Calculated properties

Compound & Space group & Method & Result \\
\hline
FeTiF6 & P-1 & r2SCAN+U & formation energy per atom -3.24 eV/atom \\
BaAs & P-62m & r2SCAN+rVV10 & compression modulus 38 GPa \\